| formula | case | method | remark | result |
|---|---|---|---|---|
| OH-terminated α-cristobalite SiO2(101) with 4.9 single Si-OH groups per nm² | band of the symmetric C-H stretch of CH3 bonded to N (2 modes per cell) at the reacting site after the step O-H* + SiMe2(NMe2)2 → O-SiMe2(NMe2)* + HNMe2, 1.6 nm² cell | rev-vdW-DF2 | the product may have lower forms | mean length of the stretching bonds 1.107 Å |
| bare a-InGaZnO4 slab | etch step HF(g) → F (on 1 Zn) + H (on 1 O) (HF splitting its H-F bond, starting over Zn and O), 1.16 nm² cell | HSE06-D3(BJ)//r2SCAN+rVV10 | not checked against measurements; one patch of a glass that a learned potential made | adsorption energy before reaction (negative if bound) -0.53 eV; reaction energy (from the separated reactants to the product) -1.61 eV; energy of the same dissociation (from the separated reactants to its lowest product found, which may be bonded otherwise than in the equation) -1.70 eV |